Simulation summary

crystal & space group & system & method & remark & result \\
\hline
SnGe3 & P-3m1 & -0.8% biaxial strain in the (0001) plane & GGA-PBEsol & - & lowest zone-center optical phonon frequency (negative if imaginary) 35.53 cm⁻¹ \\
MnGeO3 & R3c & - & PET-OMat-S (machine-learned potential) & - & Voigt–Reuss–Hill shear modulus 90.48 GPa; Hill-averaged Young's modulus 229.6 GPa; elastic constant C11 329.4 GPa; elastic constant C12 139.1 GPa; elastic constant C13 80.86 GPa; elastic constant C33 254.5 GPa \\
tantalum niobium carbide TaNbC & P3m1, No. 156 & P3m1 chemical order, 10% hetero-pairs & GGA-PBEsol & doubtful: it includes the strain energy of another functional's geometry & enthalpy of formation -0.61 eV per atom \\
InGaPSb & Pmm2, No. 25 & -2% (001) biaxial strain & r2SCAN0 & - & calculated minimum direct band gap 1.050 eV \\